Crystal & Space group & Functional & Result \\
\hline
Mg2Rh5AlB2 & P4/mbm & r²SCAN & mean Bader basin volume (Mg) 5.3 Å³; mean Bader basin volume (Rh) 19.1 Å³; mean Bader basin volume (Al) 5.8 Å³; mean Bader basin volume (B) 7.3 Å³ \\
Mg2PdGa3 & P63/mmc & r²SCAN & mean Bader basin volume (Mg) 6.5 Å³; mean Bader basin volume (Pd) 25.5 Å³; mean Bader basin volume (Ga) 20.7 Å³ \\
Ba2LaBiO6 & Fm-3m & r²SCAN & mean Bader basin volume (Ba) 25.4 Å³; mean Bader basin volume (La) 17.2 Å³; mean Bader basin volume (Bi) 12.1 Å³; mean Bader basin volume (O) 15.5 Å³ \\
BaAg5Ga2 & Immm & r²SCAN & mean Bader basin volume (Ba) 26.8 Å³; mean Bader basin volume (Ag) 21.7 Å³; mean Bader basin volume (Ga) 18.1 Å³ \\
Ac2BiScS6 & P21/c & r²SCAN+rVV10 & mean Bader basin volume (Bi) 20.5 Å³; mean Bader basin volume (Sc) 10.1 Å³; mean Bader basin volume (Ac) 24.4 Å³; mean Bader basin volume (S) 29.2 Å³ \\
VMnAs & P4/nmm & r²SCAN & mean Bader basin volume (V) 11.1 Å³; mean Bader basin volume (Mn) 12.5 Å³; mean Bader basin volume (As) 21.1 Å³ \\
Sc3HfIr4 & I4/mmm & r²SCAN & mean Bader basin volume (Sc) 9.5 Å³; mean Bader basin volume (Hf) 12.2 Å³; mean Bader basin volume (Ir) 23.5 Å³ \\
Ir(SO4)2 & C2/m & r²SCAN+rVV10 & mean Bader basin volume (Ir) 13.6 Å³; mean Bader basin volume (S) 3.8 Å³; mean Bader basin volume (O) 14.7 Å³ \\
Li(N2H4)(BH4) & Cc & r²SCAN+rVV10 & mean Bader basin volume (Li) 3.3 Å³; mean Bader basin volume (B) 3.9 Å³; mean Bader basin volume (N) 14.5 Å³; mean Bader basin volume (H) 7.1 Å³ \\
YCuSi & I41md & r²SCAN & mean Bader basin volume (Y) 15.6 Å³; mean Bader basin volume (Cu) 18.5 Å³; mean Bader basin volume (Si) 22.2 Å³ \\
Na2Cr3Te2Se4 & C2/m & r²SCAN & mean Bader basin volume (Na) 10.0 Å³; mean Bader basin volume (Cr) 11.1 Å³; mean Bader basin volume (Te) 40.4 Å³; mean Bader basin volume (Se) 31.5 Å³ \\
AuAsO3 & C2/m & r²SCAN & mean Bader basin volume (Au) 21.8 Å³; mean Bader basin volume (As) 6.1 Å³; mean Bader basin volume (O) 12.1 Å³ \\
Ca7Bi3O2 & Cmmm & r²SCAN+rVV10 & mean Bader basin volume (Ca) 14.9 Å³; mean Bader basin volume (Bi) 52.3 Å³; mean Bader basin volume (O) 16.5 Å³ \\
YPdSi2 & Cmcm & r²SCAN & mean Bader basin volume (Y) 15.4 Å³; mean Bader basin volume (Pd) 21.0 Å³; mean Bader basin volume (Si) 17.6 Å³ \\
Cs3Gd(PO4)2 & P21 & r²SCAN & mean Bader basin volume (Cs) 35.5 Å³; mean Bader basin volume (Gd) 15.1 Å³; mean Bader basin volume (P) 2.8 Å³; mean Bader basin volume (O) 17.5 Å³ \\
Mn2FeAl & Imm2 & r²SCAN & mean Bader basin volume (Mn) 13.6 Å³; mean Bader basin volume (Fe) 14.8 Å³; mean Bader basin volume (Al) 9.7 Å³ \\
MgNiCo5O12 & P1 & r²SCAN+U+rVV10 & mean Bader basin volume (Mg) 4.8 Å³; mean Bader basin volume (Ni) 6.6 Å³; mean Bader basin volume (Co) 6.8 Å³; mean Bader basin volume (O) 11.6 Å³ \\
Cr3CoB3 & Cmcm & r²SCAN & mean Bader basin volume (Cr) 8.9 Å³; mean Bader basin volume (Co) 10.2 Å³; mean Bader basin volume (B) 8.0 Å³ \\
ZnSb2 & P21/c & r²SCAN+rVV10 & mean Bader basin volume (Zn) 19.2 Å³; mean Bader basin volume (Sb) 36.1 Å³ \\
CaZn2Al4 & Cmmm & r²SCAN & mean Bader basin volume (Ca) 14.4 Å³; mean Bader basin volume (Zn) 23.9 Å³; mean Bader basin volume (Al) 16.4 Å³ \\
BaLaSn2 & Cmcm & r²SCAN & mean Bader basin volume (Ba) 33.9 Å³; mean Bader basin volume (La) 29.4 Å³; mean Bader basin volume (Sn) 40.8 Å³ \\
RaTiTeO6 & P-31c & r²SCAN & mean Bader basin volume (Ra) 30.0 Å³; mean Bader basin volume (Ti) 7.0 Å³; mean Bader basin volume (Te) 8.7 Å³; mean Bader basin volume (O) 15.8 Å³ \\
EuAg2SiS4 & I222 & r²SCAN & mean Bader basin volume (Ag) 20.3 Å³; mean Bader basin volume (Eu) 21.1 Å³; mean Bader basin volume (Si) 5.6 Å³; mean Bader basin volume (S) 26.4 Å³ \\
(TeCl3)(AsF6) & P21/c & r²SCAN+rVV10 & mean Bader basin volume (As) 5.0 Å³; mean Bader basin volume (Te) 18.0 Å³; mean Bader basin volume (Cl) 30.4 Å³; mean Bader basin volume (F) 14.9 Å³ \\
K3ScBr6 & P21/c & r²SCAN+rVV10 & mean Bader basin volume (K) 21.8 Å³; mean Bader basin volume (Sc) 10.4 Å³; mean Bader basin volume (Br) 42.1 Å³ \\
LiBaYO3 & Cmcm & r²SCAN & mean Bader basin volume (Li) 2.7 Å³; mean Bader basin volume (Ba) 23.7 Å³; mean Bader basin volume (Y) 12.5 Å³; mean Bader basin volume (O) 16.3 Å³ \\
Pt2HfGe & Cmcm & r²SCAN & mean Bader basin volume (Pt) 20.1 Å³; mean Bader basin volume (Hf) 13.0 Å³; mean Bader basin volume (Ge) 13.3 Å³ \\
BaCo2(PO4)2 & P21/c & r²SCAN+U & mean Bader basin volume (Ba) 25.2 Å³; mean Bader basin volume (Co) 11.1 Å³; mean Bader basin volume (P) 2.8 Å³; mean Bader basin volume (O) 16.2 Å³ \\
AgMnAs2O7 & C2 & r²SCAN+U & mean Bader basin volume (Ag) 17.2 Å³; mean Bader basin volume (Mn) 8.2 Å³; mean Bader basin volume (As) 7.7 Å³; mean Bader basin volume (O) 13.9 Å³ \\
La2Ti3O9 & P-1 & r²SCAN & mean Bader basin volume (La) 18.4 Å³; mean Bader basin volume (Ti) 7.5 Å³; mean Bader basin volume (O) 14.0 Å³ \\
Tl2AgBiCl6 & P21/c & r²SCAN+rVV10 & mean Bader basin volume (Tl) 30.9 Å³; mean Bader basin volume (Ag) 18.7 Å³; mean Bader basin volume (Bi) 20.0 Å³; mean Bader basin volume (Cl) 30.2 Å³ \\
SrIr4Sn6 & I-42m & r²SCAN & mean Bader basin volume (Sr) 18.1 Å³; mean Bader basin volume (Ir) 23.1 Å³; mean Bader basin volume (Sn) 21.6 Å³ \\